At the rev-vdW-DF2 level, the CCCHCC* → CHCC* + C2* step on the ScSi(010) slab with Sc and Si in its terminating layer (bulk axis order c < a < b) (remark: not checked against measurements; the program warned about an electronic state) shows an energy change of the surface reaction, each species adsorbed on its own of -0.17 eV.

According to optB88-vdW//rev-vdW-DF2, the reaction Sc(N(CH3)2)2* → Sc(CH3NCH2)(N(CH3)2)* + H* on Al/Sc-terminated Al3Sc(111) (remark: this method puts whole depositions too far uphill) has an energy change of the surface reaction, each species adsorbed on its own of -0.02 eV.

At the optB88-vdW//rev-vdW-DF2 level, BH* dissociation into B* and H* on O-covered Mo(110) (8.0 O atoms nm⁻²) (lateral cell area: 1.12 nm²) (remark: not checked against measurements) shows an energy change of the surface reaction, each species adsorbed on its own of 0.20 eV.

According to r2SCAN+rVV10, the reaction [C6H15O3Si]* + Ru(EtCp)2 → EtCp* + [C6H15O3Si]Ru(EtCp)* (Ru(EtCp)2 = bis(ethylcyclopentadienyl)ruthenium) at a full inhibitor layer of trimethoxy(propyl)silane (bound by Si(nPr)(OMe)3 → SiC6H15O3* + ½ H2; 1.9 per nm²) on bare Ru(0001) (1.57 nm² cell) (remark: not checked against measurements) has a ΔE_r for forming the adsorbed products from the non-interacting reactants of 2.03 eV.

At the rev-vdW-DF2//r2SCAN+rVV10 level, the reaction N-H* + HfCp(NMe2)3 → N-Hf(C5H5)(NMe2)2* + HNMe2 (HfCp(NMe2)3 = (cyclopentadienyl)tris(dimethylamido)hafnium) at a full inhibitor layer of CF3COOH (bound by CF3COOH + NH2* → C2O2F3* + NH3; 3.4 per nm²), less one molecule per cell, on amorphous Si3N4 with 4.3 NH2 and 4.3 NH per nm² (1.16 nm² cell) (remark: not checked against measurements; its edge-sharing tetrahedra may be unusually reactive; one patch of a glass that a learned potential made; the slab has a lower form) shows a ΔE_r for forming the adsorbed products from the non-interacting reactants of 0.77 eV and an energy of the separated products relative to the separated reactants of 0.12 eV.

According to RPBE//rev-vdW-DF2, the reaction Al(C2H5)I* → AlI* + C2H5* on Al-terminated γ-TiAl(110) (remark: this method puts whole depositions too far uphill) has an energy change of the surface reaction, each species adsorbed on its own of 0.24 eV.

At the RPBE//rev-vdW-DF2 level, the decomposition of surface-bound HN(CH₃)₂ to surface-bound CH₃NHCH₂ and hydrogen adatom on Co(0001) (remark: not checked against measurements) shows an energy change of the surface reaction, each species adsorbed on its own of 0.30 eV.

At the optB88-vdW//rev-vdW-DF2 level, the formation of TiCpCl2* + AlH₃Cl* from TiCpCl3* + AlH₃* on the Al-terminated Al₃Ti(110) slab (remark: this method puts whole depositions too far uphill) shows an energy change of the surface reaction, each species adsorbed on its own of -0.87 eV.

At the RPBE//rev-vdW-DF2 level, the dissociation of Rh(CH₃C(CH₂)CH₃)Cl₂* into RhCl₂* and CH₃C(CH₂)CH₃* on Al/Rh-terminated RhAl(110) (remark: this method puts whole depositions too far uphill) shows an energy change of the surface reaction, each species adsorbed on its own of -0.18 eV.

According to ωB97M-V//r2SCAN+rVV10 with a CCSD(T) cluster correction, the reaction O-H* + Ge2H6 → O-GeH2(GeH3)* + H2 on amorphous SiO₂ with a methylated surface, used as a model of SiOCH, having 2.8 Si-CH₃ and 1.4 OH per square nanometer (slab cell with a surface area of 1.45 nm²) (remark: not checked against measurements; one patch of a glass that a learned potential made; the slab may have a lower form) has a ΔE_r for forming the adsorbed products from the non-interacting reactants of -0.49 eV, an energy of the separated products relative to the separated reactants of -0.43 eV and an energy required to desorb the gaseous product of 0.07 eV.

At the r2SCAN+rVV10//rev-vdW-DF2 level, SiH₃N(CH₃)₂* → SiH₂N(CH₃)₂* + H* on the Si-terminated NbSi₂(10-12) surface (remark: not checked against measurements) shows an energy change of the surface reaction, each species adsorbed on its own of -0.53 eV.

At the RPBE//rev-vdW-DF2 level, WOI₂(ads) → WI₂(ads) + O(ads) on Si-terminated tetragonal WSi₂(112) (remark: this method puts whole depositions too far uphill; the surface itself rearranges) shows an energy change of the surface reaction, each species adsorbed on its own of -0.63 eV.

At the r2SCAN+rVV10 level, the reaction [C2F3O2]* + HfCp(NMe2)3 → NMe2* + [C2F3O2]Hf(C5H5)(NMe2)2* (HfCp(NMe2)3 = (cyclopentadienyl)tris(dimethylamido)hafnium) at a full inhibitor layer of CF3COOH (bound by CF3COOH → C2O2F3* + ½ H2; 6.1 per nm²), less one molecule per cell, on Cu(111) (clean surface) (slab cell with a surface area of 1.48 nm²) (remark: not checked against measurements) shows a ΔE_r for forming the adsorbed products from the non-interacting reactants of -1.38 eV.

According to HSE06-D3(BJ)//r2SCAN+rVV10, the reaction [C2H3O2]* + MoF6 → F* + [C2H3O2]MoF5* at a full inhibitor layer of acetic acid (bound by AcOH + OH* → C2H3O2* + H2O; 5.4 per nm²) on amorphous Al2O3 with 7.2 OH per nm² (1.11 nm² cell) (remark: not checked against measurements; one patch of a glass that a learned potential made; other bonds change too; the reference layer relaxed to a lower form; the slab has a lower form) has a ΔE_r for forming the adsorbed products from the non-interacting reactants of 1.30 eV.

At the RPBE//r2SCAN+rVV10 level, the reaction H2(g) + Cl* → H* + HCl(g) (exchange with a surface group; the two bonds swap partners) at a surface Ge atom next to Si on Si(001)-(2×1):Cl (lateral cell area of 2.36 nm²) (remark: not checked against measurements; other bonds change too) shows an overall reaction energy, from separated reactants to separated products of 0.31 eV, a reaction energy excluding product desorption (separated reactants to adsorbed products) of 0.35 eV and an energy of desorption of the gaseous product of -0.04 eV.

At the rev-vdW-DF2 level, the reaction of surface-bound MoNCl₃ with one hydrogen adatom that leaves MoNCl₂ and HCl adsorbed on the Mo/N-terminated (001) face of beta-phase Mo₂N (remark: this method puts whole depositions too far uphill) shows an energy change of the surface reaction, each species adsorbed on its own of 2.15 eV.

At the optB88-vdW//rev-vdW-DF2 level, the formation of one Zn adatom and one surface-bound acac ligand from Zn(acac) adsorbed on Ni(111) (acac: acetylacetonate) (remark: this method puts whole depositions too far uphill) shows an energy change of the surface reaction, each species adsorbed on its own of 0.18 eV.

At the rev-vdW-DF2 level, SiC(CH₃)(NCH₃)₂_ads → Me-amd_ads + Si_ads on the (111) face of Ir (Me-amd: N,N'-dimethylacetamidinate) (remark: not checked against measurements) shows an energy change of the surface reaction, each species adsorbed on its own of -2.76 eV.

At the RPBE//rev-vdW-DF2 level, the cyclo[CH(SiI₂)CHCHCHCH](a) → Cp(a) + SiI₂(a) step on a NiSi(111) slab with mixed Ni–Si termination (remark: not checked against measurements; the surface itself rearranges; a bond is so stretched that an adsorbate may be little more than its pieces) shows an energy change of the surface reaction, each species adsorbed on its own of -0.48 eV.

According to r2SCAN+rVV10, the reaction O-H* + HfCp2Cl2 → O-Hf(C5H5)Cl2* + CpH (HfCp2Cl2 = dichlorobis(cyclopentadienyl)hafnium) at a full inhibitor layer of butanethiol (bound by BuSH + OH* → C4H9S* + H2O; 3.3 per nm²) on amorphous HfO₂ film surface with an areal OH density of 6.7/nm² (slab cell with a surface area of 1.19 nm²) (remark: not checked against measurements; a surface atom is drawn up, over an unknown barrier; one patch of a glass that a learned potential made) has a ΔE_r for forming the adsorbed products from the non-interacting reactants of 0.38 eV and an energy of the separated products relative to the separated reactants of 0.60 eV.

According to rev-vdW-DF2//r2SCAN+rVV10, the reaction SiMe3(NMe2) → SiC5H15N(H)* (in which the surface's O-H bond parts, with what it took from the surface in brackets; SiMe3(NMe2) = (dimethylamino)trimethylsilane) on amorphous WO₃ with 4.1 OH/nm² (model of the native oxide on W) (slab cell with a surface area of 1.46 nm²) (remark: not checked against measurements; one patch of a glass that a learned potential made) has a ΔE_r for forming the adsorbed products from the non-interacting reactants of -1.56 eV.

According to RPBE//r2SCAN+rVV10, the reaction MoCp2H2 → C10H11Mo* + H* (by C-H scission; MoCp2H2 = bis(cyclopentadienyl)dihydridomolybdenum) on Pt(111) (clean surface) (slab cell with a surface area of 1.07 nm²) (remark: not checked against measurements; its electronic state is in doubt) has a ΔE_r for forming the adsorbed products from the non-interacting reactants of -1.05 eV.

According to RPBE//rev-vdW-DF2, the reaction cyclo[CH(SiI2)CHCHCHCH]* → cyclo[CH(SiI)CHCHCHCH]* + I* on Si-terminated hexagonal MoSi2(10-11) (remark: not checked against measurements; the surface itself rearranges) has an energy change of the surface reaction, each species adsorbed on its own of -1.17 eV.

At the rev-vdW-DF2 level, RuO₃(OH)* → RuO₄* + H* on Ru/Si-terminated RuSi(110) with the CsCl structure (remark: this method puts whole depositions too far uphill) shows an energy change of the surface reaction, each species adsorbed on its own of 0.45 eV.

At the r2SCAN+rVV10//rev-vdW-DF2 level, on W(110), the step W((CH₃)₃CN)(a) → W(a) + (CH₃)₃CN(a) (remark: this method puts whole depositions too far uphill; a bond is so stretched that an adsorbate may be little more than its pieces; a ligand is bound by another atom than usual) shows an energy change of the surface reaction, each species adsorbed on its own of -0.18 eV.

According to r2SCAN+rVV10//rev-vdW-DF2, SiH₃OC(CH₃)(CHC(CH₃)(O))(a) fragmentation to acac(a) + SiH₃(a) on (111)-oriented CoSi₂ with a terminating layer of Si (acac: acetylacetonate) (remark: not checked against measurements; a lower, chelated state may have been missed) has an energy change of the surface reaction, each species adsorbed on its own of -0.63 eV.

At the rev-vdW-DF2//r2SCAN+rVV10 level, the reaction O-H* + butanal → O-(butanal·H)* on TiN(111) with θ(O) = 1 at the next N sites and θ(H) = 1/3 on top of the O (slab cell with a surface area of 0.93 nm²) (remark: not checked against measurements) shows an annealed-surface reaction energy, separated reactants to adsorbed products of -0.75 eV.

According to optB88-vdW//rev-vdW-DF2, the reaction AlH(iPr-amd)* → AlH* + iPr-amd* on Al/Ni-terminated NiAl(110) (iPr-amd: N,N'-diisopropylacetamidinate) (remark: this method puts whole depositions too far uphill) has an energy change of the surface reaction, each species adsorbed on its own of 0.86 eV.

At the r2SCAN+rVV10 level, the etch step (*Si)2(*SiF)SiF + F2(g) → (*Si)2SiF2 + *SiF2 (F2 breaking the Si-Si dimer bond; biaxially strained by +2%) on F/Si(100)-(2×1) with F-Si-Si-F dimers (1.23 nm² slab model) (remark: not checked against measurements) shows a reaction energy from separated reactants to product of -8.64 eV.

According to RPBE//rev-vdW-DF2, the reaction RhCp(CO)* → Rh(CO)* + (Cp)* on Si-terminated MnP-type RhSi(011) (axes b < a < c) (remark: this method puts whole depositions too far uphill) has an energy change of the surface reaction, each species adsorbed on its own of 0.40 eV.

According to optB88-vdW//rev-vdW-DF2, I loss from SiClI* to give SiCl* and I* on the Si-terminated (210) facet of TiSi (axis convention b < c < a) (remark: not checked against measurements) has an energy change of the surface reaction, each species adsorbed on its own of 0.08 eV.

At the RPBE//rev-vdW-DF2 level, breakdown of CH₃C already adsorbed on Al/Ir-terminated IrAl(110) into CH₃* and adsorbed C (remark: not checked against measurements) shows an energy change of the surface reaction, each species adsorbed on its own of 1.45 eV.